InP, pair made of H at an interstitial site and Si on the In site, trigonal C_3v center, charge q = 0; r2SCAN; H-Si bond distance at the defect in the 64-site cell with one k-point 1.522 Å; total magnetic moment (spin contribution) 0 μB